DFT results

Within r2SCAN+rVV10, triclinic BiRuO5 in #2 is found to have an E_form of -1.0 eV per atom.

Within r2SCAN+U, monoclinic titanium(III) oxide in #4 is found to have an E_form of -3.1 eV per atom. Measurements on Ti2O3 (β, R-3c) find a formation enthalpy of -1520.9 kJ/mol (298 K).

Within GGA-PBEsol, cubic Sc2GaAl in #225 is found to have an E_form of -0.5 eV per atom.

Within r²SCAN, orthorhombic Ba3SiO in #62 is found to have an E_form of -1.4 eV per atom.

Within r²SCAN, orthorhombic BaMg2Te3 in #31 is found to have an E_form of -1.4 eV per atom.

tetragonal VCrAl in #107 was studied in r²SCAN, where its E_form equals -0.2 eV per atom.